Task: estimate the r²SCAN result for CoFe2Se4 (C2/m, no. 12).
Answer: crystal density 5.92 g/cm^3 and DOS(E_F) 0.47 per eV per atom

Q: What does r2SCAN0 give for Li2SiO3 (Cmc21)?
A: The calculated smallest direct gap is 8.82 eV, the crystal density is 2.60 g/cm^3 and the ΔE vs. competing phases is -41 meV atom⁻¹.
Experiment gives it a density of 2.52 g/cm³.